Relaxed structures from a DFT study of the gas-phase ligand exchange RuCl2(CO)3 + SiH3N(CH3)2 → Ru(N(CH3)2)Cl(CO)3 + SiH3Cl

They can include metastable forms and fragments. Learned potentials proposed many of the starting structures.

The reactants' complex (5 C, 2 Cl, 9 H, 1 N, 3 O, 1 Ru and 1 Si atoms, singlet), relaxed in ωB97X-D3(BJ):
22
pbc="F F F"
Ru 1.234 -0.726 -0.238
C 1.506 0.145 -1.911
O 1.696 0.632 -2.92
C 2.724 -1.902 -0.508
O 3.573 -2.636 -0.652
C 2.282 0.503 0.77
O 2.938 1.207 1.375
Cl 0.93 -1.908 1.81
Cl -0.078 -2.306 -1.442
C -1.009 1.294 -0.897
H -1.981 1.774 -0.686
H -0.242 2.082 -0.949
H -1.076 0.782 -1.865
N -0.664 0.32 0.167
C -0.594 1.052 1.458
H -0.333 0.352 2.261
H -1.559 1.532 1.686
H 0.173 1.838 1.396
Si -2.06 -0.861 0.244
H -1.77 -2.089 0.988
H -2.635 -1.031 -1.102
H -3.053 -0.054 1.016
